formula	symmetry	system	functional	remark	electron affinity χ [eV]
orthorhombic CaMgS$_2$	#63	(001) slab, d$_{slab}$ = 13.7 Å	rSCAN	-	1.76
CdI$_2$	-	neutral Cd vacancy defect in a sheet, supercell of 36 atoms	DFT-r2SCAN	-	6.68
tetragonal MgAg$_2$SiS$_4$	#121	(100) slab, d$_{slab}$ = 11.0 Å	HSEsol	-	4.43
monoclinic Rb$_2$AuCuTe$_2$	#12	(010) slab, d$_{slab}$ = 8.1 Å	DFT (LDA)	-	3.36
rhombohedral HgAsP	#160	(11$\bar{2}$0) slab, d$_{slab}$ = 7.0 Å	v2-sregTM	-	4.62
monoclinic Cd$_4$S$_3$Te	#8	(010) slab, d$_{slab}$ = 8.5 Å	HISS+SOC	-	3.73
hexagonal SnSSe	#186	atomically thin sheet, 4-layer slab	r2SCAN+D3(BJ)	doubtful	6.11
CsKAgSb	Ama2	(110) surface, 12.8 Å film	MS-B86bl	-	2.43
tetragonal PdCrO$_4$	#109	(110) slab, d$_{slab}$ = 4.5 Å	MGGAC	-	6.19
monoclinic Bi$_3$PS$_3$	#11	(010) slab, d$_{slab}$ = 4.1 Å	DFT-HSE06	-	3.96
tetragonal Tl$_2$ZnF$_4$	#139	(001) slab, d$_{slab}$ = 13.8 Å	DFT (LDA)	-	2.69
TeAsCl	-	neutral Te vacancy defect in a sheet, supercell of 36 atoms	DFT-r2SCAN	doubtful	4.90